In2Zn2CoPdTi2 in P-4m2 by PET-OMat-S (machine-learned potential) -> lowest ω_opt(Γ) (< 0 if imaginary) 25.02 1/cm
vanadium aluminum carbide in R3m by r2SCAN meta-GGA -> ρλ figure of merit for basal-plane transport 8.275 10⁻¹⁶ Ω m², c-axis resistivity–mean free path product 31.82 10⁻¹⁶ Ω m², energy per atom referenced to the P63/mmc structure 15.82 meV atom⁻¹